Simulation summary

- Sc4RuCu2Zn (space group R-3m): r²SCAN resistivity times mean free path along worst axis 14.5 ×10⁻¹⁶ Ω m²
- Al4NiBa (space group Cmcm, orthorhombic): r²SCAN resistivity times mean free path along worst axis 34.1 ×10⁻¹⁶ Ω m²